Computed values

With PBEsol, we obtain for a neutral lithium-on-sodium antisite in NaLiTa$_2$O$_6$ (R3, no. 146) (40-atom supercell) a mean outward shift of the defect site's first shell of neighbours of -0.075 Å and a largest shift of a host atom of 0.133 Å. Calculations on Hf$_2$Sn$_3$S$_7$Se$_3$ (P3m1, no. 156) with PBE+D3(BJ) yield a lattice constant a of 3.684 Å and a lattice constant c of 29.40 Å. With PBE, we obtain for CoPtSi$_4$ (R$\bar{3}$m, no. 166) a density of states within about 0.2 eV of the Fermi level of 0.195 states/eV per atom. With PBEsol, we obtain for tin substituting for bismuth (7-fold site) in MnBi$_2$Se$_4$ (P$\bar{1}$, no. 2) (1/8 substitution) (remark: not the ground state) a net spin moment of the cell of 19 μB and a largest spin moment on one atom of 4.094 μB. With SCAN, we obtain for a two-dimensional crystal of GeSe an ionization energy of 4.74 eV. With PBEsol, we obtain for m-ZrO$_2$(010) surface (slab thickness = 13.1 Å) an ionization energy of 3.66 eV. With HSE06@PBE, we obtain for ordered Hf$_{0.5}$Zr$_{0.5}$O$_2$(010) surface (Pc, no. 7) (slab thickness = 15.1 Å) an ionization energy of 8.25 eV. With MEAM (force field), we obtain for Ti$_5$Co (R$\bar{3}$m, no. 166) (remark: doubtful: it relaxed to a cell whose proportions differ from the given one's by over 8%) a volume of 16.1 Å³ per atom. Calculations on Sb substituting for Mg (next to 1 S and 3 Te) in Mg3S2Te (P3m1) (1 in 12) with LDA (remark: doubtful: the moment doesn't fit the electron count, so bands are partly filled on this k-mesh) yield a net spin moment of the cell of 0.667 μB and a largest spin moment on one atom of 0.446 μB. Calculations on PtCu2 (I4/mmm) with WC yield a computed band gap of 0.00 eV. Calculations on FeCo$_3$PtNi$_3$ (P$\bar{4}$m2, no. 115) with PW91 yield a computed band gap of 0.00 eV. Calculations on MnP-type NiGe(010) surface (slab thickness = 3.5 Å) with r2SCAN yield a density of states within about 0.2 eV of the Fermi level of 0.740 states/eV per atom.